Computed values

| compound | symmetry | case | method | remark | result |
|---|---|---|---|---|---|
| Pb2ZrTiO6 (lead zirconate titanate 50/50) | R3m, #160 | molybdenum at an interstitial site | G₀W₀@r2SCAN + r2SCAN relaxation energies | a lower state may be missing; less sure for a partly filled d or f shell; an unsure finite-size correction; a charge may not be stable; the host's gap is unsure; not converged with the cell's size; not checked against measurements | transition level above valence band (+6/+5) 1.74 eV |
| Mn at the Σ13 (431)[-111] symmetric tilt grain boundary in fcc Cu | - | substituting on the most compressed Cu site, one solute atom per 0.98 nm² | r2SCAN | this method missed its lab check | segregation energy from a substitutional site in bulk Cu (negative if bound) 0.04 eV |
| one K atom on free-standing monolayer 1H-MoSe2 with two Se vacancies, one in each face and as close as they can be | - | where it lands, in a periodic sheet of 79 atoms | HSE06+rVV10 on r2SCAN+rVV10 geometries | - | highest filled level relative to the vacuum (on the atom's side) -4.71 eV; lowest empty level relative to the vacuum (on the atom's side) -3.55 eV |
| Ag (elemental silver) | Fm-3m, #225 | adsorbed S* on the (111) facet, unreconstructed, with the B step (close-packed, with a triangular microfacet), on the vicinal (332) surface with terraces 13.2 Å wide, one S per 8.6 Å of step, with S at the step, bonded to 1 Ag of the step's foot, 2 Ag of the step's edge and 2 Ag of the terrace | PBEsol | - | height above the unrelaxed step edge -0.36 Å; offset from the unrelaxed step edge towards the lower terrace 2.11 Å; shortest S-Ag distance 2.51 Å |